Simulation summary

Within optPBE-vdW, orthorhombic ordered HgSe0.6Te0.4 [Imm2] (remark: doubtful: it includes the strain energy of another functional's geometry) is found to have a formation energy of -0.1 eV/atom.